First-principles data

(10-10) FePt surface in R-3m, #166, film thickness 3.9 Å | DFT (PBE) | surface energy γ 1.8 J m⁻²
Mo2SSe7W2 in P3m1, #156 | GFN1-xTB (tight binding) | calculated largest gap near EF 0.522 eV | calculated E_LUMO − E_HOMO 0.522 eV